Crystal	Symmetry	Functional	Result
K2CaC2O6	R-3m	PBE	static k value 7.6
Co20Ga3C6	Fm-3m	PBE	E_f 0.04 eV/atom